DFT results

Calculations on neutral Ta on the Nb site in TaNbC [P3m1] (27-atom host supercell) with r²SCAN yield a DOS within ~0.4 eV of E_F of 0.282 states/eV per atom.

Calculations on ScNi9In2 [R-3m] with r²SCAN yield a DOS within ~0.4 eV of E_F of 0.925 states/eV per atom, a degree of spin polarisation around E_F of -39.62 % and a largest local spin magnetic moment μ_spin of 0.473 μ_B.